Simulation summary

Ge₂SiO₆ (C2/c) | DFT (r2SCAN) | 4s orbital population per Ge atom (occupied states) 0.5 | germanium 4s band centre (filled states only, valence band top at zero) -7.70 eV | 4p orbital population per Ge atom (occupied states) 1.0 | germanium 4p band centre (filled states only, valence band top at zero) -4.21 eV | 3p orbital population per Si atom (occupied states) 0.9 | silicon 3p band centre (filled states only, valence band top at zero) -3.93 eV